At the r2SCAN level, an O atom (bonded to 1 In, 1 Ga and 1 Zn; 3.66 Å from the defect) at an O vacancy (charge 0; the missing O was bonded to 2 In, 1 Ga and 1 Zn; nearest metals Ga at 1.5 Å, Zn at 1.8 Å, In at 2.0 Å, In at 2.5 Å and Zn at 3.3 Å) in amorphous InGaZnO4 (cooled at 3 K/ps) (remark: such values missed their lab check; a learned potential made the glass; the sign means little, as η is near 1) shows an oxygen-17 quadrupolar coupling C_Q of 3.16 MHz and a η (EFG) of 0.97.